## Li₂S (space group P4₂/mnm)
GW (G0W0@PBE) results
theoretical min. direct gap: 4.289 eV

## Al₃GaAs₃P (space group R3m)
GW (G0W0@PBEsol) results
theoretical min. direct gap: 2.272 eV

## rorisite (CaFCl) (space group P4/nmm)
AM05 results
theoretical min. direct gap: 5.770 eV

## SrSc2HfO6 (space group Imm2), +1.5% biaxial strain in the (001) plane
DFT-PBEsol results
theoretical min. direct gap: 3.862 eV

## TiCa₂SiO₆ (space group Fm3̄m)
DFT (LDA) results
theoretical min. direct gap: 2.430 eV

## ZrHfSr₂O₆ (space group Amm2)
DFT-HSE06 results
theoretical min. direct gap: 5.533 eV

## tetragonal perovskite TiBaO₃
GW (G0W0@PBE) results
theoretical min. direct gap: 3.520 eV
measured: smallest direct gap = 3.13 eV (tetragonal, single crystal, 298 K, from k^2 extrapolation, optical absorption edge)

## 4H diamond (C) (space group P6₃/mmc), +1.6% strain applied along the [0001] axis
SCC-DFTB (tight binding) results
theoretical min. direct gap: 6.436 eV
measured: unstrained C (diamond, Fd-3m): smallest direct gap = 7.3 eV (Γ25'v to Γ15c)

## AlB₇N₈ (space group Imm2)
PBE+D3(BJ) results
theoretical min. direct gap: 2.669 eV

## spinel Ge₃N₄
DFT-PBEsol results
theoretical min. direct gap: 1.850 eV

## SnGe₃O₈ (space group P2), -1% strain applied along the [001] axis
DFT-r2SCAN results
theoretical min. direct gap: 2.453 eV

## SnSi2O6 (space group C222), +1.6% biaxial strain in the (001) plane
GLLB-SC results
theoretical min. direct gap: 6.409 eV